According to DFT-r2SCAN, an O atom (bonded to 1 In, 1 Ga and 2 Zn; 2.74 Å from the defect) at interstitial H (charge +1; as a hydroxyl; nearest metals In at 2.6 Å, In at 2.7 Å, In at 2.8 Å, Ga at 2.8 Å and Zn at 2.9 Å) in a-InGaZnO4 obtained at a quenching rate of 270 K ps⁻¹ (remark: not checked against measurements; a learned potential made the glass; includes a lasting rearrangement of the glass; without the cell's charged background, about 0.2 eV higher per unit of positive charge; with the core hole its sign may differ) has an initial-state O 1s core-level binding energy shift relative to the O average in the defect-free film of 0.59 eV and an O 1s binding energy shift in the initial-state approximation, relative to the same atom without the defect of 0.60 eV.